[r²SCAN] β-SbO₂ (C2/c): ΔE(VB1–VB2) = 0.37 eV